formula, space group, system, functional, result
SrSnBi₂, "P4/mmm, tetragonal", -, r²SCAN, density 8.31 g/cm3; signed distance to the hull of all other phases (positive above) 106 meV per atom; cohesive energy (E_coh) 2.83 eV atom⁻¹; electronic DOS g(EF) 0.58 per eV per atom
Tl4RaSe7, Pc, no spin, r2SCAN+rVV10, V/N 31.5 Å^3/atom
SrCo₂Al₉, "P6/mmm, hexagonal", "(11-20) surface, spin polarisation off", r²SCAN, surface energy σ 1.53 J/m2
ordered Mg₀.₅Zn₀.₅S, "P-4m2, tetragonal", -, r²SCAN, ε∞ (r2SCAN) 4.54